Simulation summary

At the rev-vdW-DF2 level, Mo(CO)2 on O/Mo(110) at an O precoverage of 11.4 atoms/nm² (1.75 nm² cell) (remark: this method missed its lab check on clean surfaces; the layer has a lower arrangement that the search missed; the clean surface's cell may differ in width) shows a ΔE_ads relative to the clean surface (positive = weaker adsorption) of 2.00 eV.
According to RPBE//rev-vdW-DF2, an adlayer of NH2 on Si-terminated PtSi(011) (axes b < a < c) (1.58 nm² cell) (remark: not checked against measurements; the surface itself rearranges; lies above a mixture of thinner and denser layers in rev-vdW-DF2) has an average formation energy per adsorbate at a coverage of 7.0 nm⁻², relative to gas-phase NH3 and H2 of -0.42 eV and an average formation energy per adsorbate at a coverage of 7.6 nm⁻², relative to gas-phase NH3 and H2 of -0.37 eV.
According to GGA-PBEsol, C atoms dispersed at random in the lattice interstices of orthorhombic titanium disilicide (Fddd) (11.9 per 100 lattice sites) (remark: a cell changed shape, which a film might not allow) has a N(EF) of 0.34 states/(eV atom).
According to PBE0-D3(BJ)//ωB97X-D3(BJ), the gas-phase ion-pair formation e⁻ + W(NtBu)2 → W(NtBu)⁻ + NtBu⁺ (rearranged) + e⁻ (remark: not checked against measurements) has a thermochemical threshold at 0 K of 10.64 eV.
At the r²SCAN+rVV10 level, a freestanding rutile-type SnO2 (P42/mnm) nanosheet with (100) faces and a thickness of 6 cation layers (2×1 cell, with 2 HCl taken up on each face per 30 Å² cell) (remark: not checked against measurements) shows an ECoN in cation layer 1 from the surface (mean of both sides) of 5.9, an ECoN in cation layer 2 from the surface (mean of both sides) of 6.0 and an ECoN in cation layer 3 from the surface (mean of both sides) of 6.0.
At the ωB97M-V//ωB97X-D3(BJ) level, the gas-phase dissociative ionization e⁻ + Mo(O)MeCl → MoOCl + CH3⁺ + 2 e⁻ (remark: not checked against measurements) shows a thermochemical threshold at 0 K of 12.55 eV.
At the HSE level, an interstitial Cr atom in cubic red copper oxide (Pn-3m) (remark: a lower state may be missing; the guest may have taken a host atom's site; spin-orbit coupling matters here, and is left out; less sure for a partly filled d or f shell; this method missed its lab check) shows a (+2/+1) thermodynamic transition level above the valence band edge of 0.35 eV, a (+2/+1) thermodynamic transition level below the conduction band edge of 1.68 eV, a (+1/0) thermodynamic transition level above the valence band edge of 1.32 eV and a (+1/0) thermodynamic transition level below the conduction band edge of 0.71 eV.
At the r²SCAN level, interstitial molecular O2 in low-density amorphous InGaZnO4 (ρ = 4.75 g/cm³) (charge -2, as a peroxide ion, with O bonded to In at 2.11 Å, and O bonded to Zn at 1.89 Å, Ga at 2.09 Å) (remark: a learned potential made the glass; in a larger cell the conduction band may take its electrons) shows an oxygen–oxygen bond length of 1.479 Å, a highest harmonic wavenumber of the defect with the host atoms frozen of 875 1/cm and a mean Bader charge on those oxygen atoms of -0.66 e.
According to r²SCAN-D4//ωB97X-D3(BJ), the gas-phase dissociative electron attachment e⁻ + Ir(NMe2) → Ir + NMe2⁻ (remark: not checked against measurements) has a thermochemical threshold at 0 K of 2.53 eV.
At the r²SCAN+rVV10 level, a T-phase (P42/nmc) Hf0.5Zr0.5O2 (112) film with 16 layers of metal ions and vacuum on both sides (indexed on a 3.6 × 3.6 × 5.2 Å cell, Hf and Zr in alternate planes, bare) (remark: not checked against measurements; it may have no barrier to the lower form; only metastable) shows an out-of-plane distance between metal-ion layers 1 and 2, numbered from each free surface and averaged over the two of 1.494 Å, an out-of-plane distance between metal-ion layers 2 and 3, numbered from each free surface and averaged over the two of 2.047 Å, an out-of-plane distance between metal-ion layers 3 and 4, numbered from each free surface and averaged over the two of 1.762 Å, an out-of-plane distance between metal-ion layers 4 and 5, numbered from each free surface and averaged over the two of 1.832 Å, an out-of-plane distance between metal-ion layers 5 and 6, numbered from each free surface and averaged over the two of 1.810 Å and an out-of-plane distance between metal-ion layers 6 and 7, numbered from each free surface and averaged over the two of 1.809 Å.
At the CCSD(T)//ωB97X-D3(BJ) level, gaseous P(OMe)2 (name: dimethoxophosphorus) (remark: not checked against measurements) shows a vertical ionization energy of 7.53 eV, an IP_ad of 6.43 eV, a vertical electron affinity EA_v of 0.30 eV, an adiabatic electron affinity of 0.60 eV and a vertical detachment energy (VDE) of the anion of 0.83 eV.
At the r²SCAN+rVV10 level, the reaction N-H* + SiMe(NMe2)3 → N-SiMe(NMe2)2* + HNMe2 (first ligand exchange) on β-Si3N4(0001) with 6.0 surface NH2 and 6.0 surface NH species per square nanometre (1.50 nm² cell) shows a Si–N distance for the bond formed in the reaction, in the product of 1.72 Å.
According to optB88-vdW//rev-vdW-DF2, an adlayer of N(CH3)2 on Si-terminated IrSi(011) (axes b < a < c) (1.57 nm² cell) (remark: not checked against measurements; a forced packing, past saturation) has an integral formation energy per adsorbate at 5.7 nm⁻² coverage, vs. CH4(g), NH3(g) and H2(g) of 1.17 eV.
According to BEEF-vdW on rescaled rev-vdW-DF2 geometries, subsurface interstitial N under the Ni/Si-terminated NiSi(111) surface (axes b < a < c, the most weakly bound atom of an adsorbed layer of 10.4 N atoms/nm² (8 per cell), with the others left on the surface, most stable site 2.15 to 4.3 Å deep) (remark: the same calculation in rev-vdW-DF2 missed its lab check on pure metals) has a relative energy (on-surface nitrogen taken as zero) of 1.60 eV.
At the r²SCAN on r²SCAN+rVV10 geometries level, a surface O atom (bonded to 3 Zn, and to Hf of the adsorbate; 1.1 Å below the adsorbate-free surface's top heavy atom; one of 2 alike) beside the adsorbed product of the step Hf(NMe2)3* → Hf(NMe2)2* + NMe2* (earlier: Hf(NMe2)4 dissociates at its bond to NMe2) on bare wurtzite ZnO(10-10) (coverage 0.75 per nm²) (remark: the product may have lower forms) shows a Bader charge on O in the ground state of -1.30 e and a Bader charge of O with the core hole (hole charge included) of -0.81 e.
According to r²SCAN+rVV10, the reaction Hf(NMe2)4 → HfC8H24N4(H)* (in which the surface's O-H bond parts, with what it took from the surface in brackets; Hf(NMe2)4 = tetrakis(dimethylamido)hafnium) at a full inhibitor layer of hexanethiol (bound by HexSH + OH* → C6H13S* + H2O; 4.2 per nm²) on a-HfO2 slab with 6.7 surface OH per nm² (1.19 nm² cell) (remark: not checked against measurements; one patch of a glass that a learned potential made; other bonds change too) has an energy change of reaction from isolated reactants to adsorbed products of -0.45 eV.
At the GGA-PBEsol level, In-site vanadium in bixbyite diindium trioxide (C2-symmetric In site, charge +2) shows an on-site IFC of V (softest axis) of 23.9 eV/Å², an intermediate principal on-site spring constant k_mid of vanadium of 27.4 eV/Å² and an on-site spring constant k_max of vanadium in the direction of greatest stiffness of 31.3 eV/Å².
At the ωB97M-V//PBE0-D3(BJ) level, the gas-phase reaction BEt3 + NH3 → BEt2(NH2) + C2H6 (remark: not checked against measurements) shows a reaction enthalpy at 298 K of -125.8 kJ/mol, a Gibbs free energy change of the reaction at 298 K and 1 bar of -124 kJ/mol, a Gibbs free energy change of the reaction at 500 K and 1 bar of -124 kJ/mol and a Gibbs free energy change of the reaction at 700 K and 1 bar of -124 kJ/mol.
According to ωB97M-V without VV10//ωB97X-D3(BJ), gaseous ZnCl(NMe2) (name: chloro(dimethylamido)zinc) (remark: not checked against measurements) has an isotropic static electronic polarizability of 11.0 Å^3.
According to r²SCAN-D4//ωB97X-D3(BJ), the gas-phase ion-pair formation e⁻ + ZrCp(OH) → ZrCp⁺ + OH⁻ + e⁻ (remark: not checked against measurements) has a thermochemical threshold at 0 K of 9.40 eV.
According to transition-state theory on rev-vdW-DF2//r²SCAN+rVV10, the reaction O-H* + Ru(tmm)(CO)3 → O-Ru(CO)3(tmm·H)* (Ru(tmm)(CO)3 = tricarbonyl(trimethylenemethane)ruthenium) at a full inhibitor layer of butyl(dimethylamino)dimethylsilane (bound by SiMe2(nBu)(NMe2) + H* → SiC6H15* + C2H7N; 2.1 per nm²) on a-SiO2 slab with 4.1 surface OH per nm² (1.45 nm² cell, gas at 10 Pa) (remark: not checked against measurements; from a constrained structure, not a true saddle; one patch of a glass that a learned potential made; the product can fall back, so it assumes a further step that takes 1 s; the slab has a lower form; with estimated vibrations) has a log10 of net reaction events per site per second at 150 °C, disregarding competing reactions of -20.5, a log10 of net reaction events per site per second at 250 °C, disregarding competing reactions of -19.3 and a log10 of net reaction events per site per second at 350 °C, disregarding competing reactions of -18.5.
According to LDA on r²SCAN+rVV10 geometries, a zero-bias MIM junction of FE Hf0.5Zr0.5O2(001) (Pca2_1) with W(110) on both sides (8 cation planes thick, ordered alloy, bcc W strained to fit the film, abrupt single-domain model, polarization counted from cubic fluorite, with 1/2 O removed and 1/2 N added for each outermost cation at its top interface, polarized away from the top interface) (remark: the same calculation in HSE06 missed its lab check) has an electron injection barrier at the electrode from which the polarization points away of 1.36 eV, an n-type SBH (polarization into the interface) of 1.54 eV, a hole Schottky barrier height with polarization pointing away from the interface of 2.65 eV and a hole SBH at the interface on the head side of the polarization vector of 2.47 eV.
At the GGA-PBEsol level, the Co monomer on monolayer WSe2 (remark: the same calculation in r2SCAN+rVV10 missed its lab check on barriers; assumes that the spin changes freely along the path) shows a hopping diffusion barrier E_hop along the lowest-barrier direction of 1.400 eV.
According to RPBE, the H-decorated coherent Rh(111)/Ru(0001) interface (one solute atom per 0.75 nm², matched at 1:1 surface cells, rotated by 0°, Ru strained by -0.6% and -0.6%) (remark: not checked against measurements; an idealized interface, with no sites tried inside the Ru) has a minimum segregation energy over all sites, relative to an interstitial site in bulk Rh (negative if bound) of -0.04 eV.
At the HSE06 on r²SCAN geometries level, tetragonal SnO2 (P42/mnm) with 6.25% of the Sn atoms replaced by Sb (1.7×10²¹ cm⁻³) (periodic array of neutral dopants, at the undoped r2SCAN lattice, no spin-orbit coupling) (remark: not checked against measurements) shows a n/ND of 1 and a theoretical EC − EV of the undoped host of 2.827 eV.
At the rev-vdW-DF2//r²SCAN+rVV10 level, the reaction Co* + 2 Cl* + CH4(g) → Co vacancy + CoCl(CH3)(g) + HCl(g) at a top Co atom (originally bonded to 5 Cl) on (10-14)-oriented CoCl2 surface (1.49 nm² cell) (remark: r2SCAN+rVV10 missed its lab check on which materials etch) shows an overall reaction energy, normalized per atom removed of 4.01 eV.
At the RPBE//rev-vdW-DF2 level, the reaction SiCl4* → SiCl3* + Cl* on Ru(0001) shows an apparent activation energy relative to the gas-phase reactant of 1.14 eV.
At the HSE06 on r²SCAN geometries level, an O atom (bonded to 2 In and 1 Ga; 2.75 Å from the defect) at interstitial H (charge +1; as a hydroxyl; nearest metals Zn at 2.4 Å, In at 2.5 Å, Ga at 2.6 Å, Ga at 2.9 Å and In at 2.9 Å) in a-In–Ga–Zn–O with cation ratio In:Ga:Zn = 3:1:2 (remark: such values missed their lab check; a learned potential made the glass; includes a lasting rearrangement of the glass) shows an electric quadrupole coupling constant C_Q of the O-17 nucleus of 5.66 MHz.
According to r²SCAN+rVV10, polar orthorhombic (Pca21) ZrO2 with Sc on 6.25% of the cation sites and compensating vacancies on 1.56% of the O sites (stress-free, one quasi-random Zr30Sc2O63 cell, uniform polarization reversal with the polar and spacer layers swapping roles) (remark: not checked against measurements) has a ferroelectric switching barrier of 35.7 meV per formula unit, a ΔE between final and initial polarization states, E_final − E_initial, with dopants kept on their original sites of 13.1 meV per formula unit and a Ps = ΔP/2 along the c axis of 49.2 μC cm⁻².
At the r²SCAN level, the (0001) intrinsic stacking fault with ...ABABCACA... stacking in hexagonal titanium (P63/mmc) (under 2% compressive biaxial strain in the plane) (remark: rough) shows a normal displacement across the fault (positive for expansion) of 0.07 Å.
At the r²SCAN-D4//ωB97X-D3(BJ) level, the gas-phase dissociation Si(allyl)(OMe)3 → Si(allyl)(OMe)2 + OCH3 (remark: not checked against measurements) shows a ΔE_diss(0 K) of 4.66 eV.
According to r²SCAN on HSE06 geometries, an interstitial Y atom in elemental silicon (charge +2, spin 1/2, about C3v symmetry, nucleus: Si with 4 Si at 2.35 Å, 5.99 Å from the atom with the most spin, mean of 3 alike) has an atomic spin population (Voronoi partitioning) of 0.007 electrons.